Simulation summary

formula & system & functional & remark & segregation energy vs. lowest-energy bulk site in Ru (E$_{seg}$ < 0: bound) [eV] \\
\hline
C interstitial at the asymmetric 64° (8 -9 1 12)/(3 2 -5 -18) grain boundary in hcp Ru & site at rank 32 of 106 in descending stability according to a machine-learned interatomic potential, solute atoms per area 0.8 nm⁻² & RPBE & not checked against measurements & -0.83 \\